Calculated properties

1. single Co adatom on the Al(111) surface whose outermost layer is one-quarter Ru: r²SCAN+rVV10 (remark: not checked against measurements; a lower site may have been missed; the adatom is metastable, as it's lower once it enters or rearranges the surface; functionals disagree on its spin; the added element's arrangement is assumed) barrier for replacement of a surface-layer atom by the adatom (exchange process) 0.084 eV
2. one adsorbed Ni atom on an Mo(100) substrate: r²SCAN+rVV10 (remark: this method missed its lab check on barriers; probably depends on the cell's size; the slab's magnetism may be an artefact) barrier for replacement of a surface-layer atom by the adatom (exchange process) 1.184 eV
3. single W adatom on the Cu(111) surface whose outermost layer is one-quarter Mo: RPBE (remark: not checked against measurements; a lower route may have been missed; a lower site may have been missed; the adatom is metastable, as it's lower once it enters or rearranges the surface; it may sink or react before it hops; the adatom is partly embedded, or the surface buckles under it; the program warned about an electronic state; the added element's arrangement is assumed) barrier for replacement of a surface-layer atom by the adatom (exchange process) 0.609 eV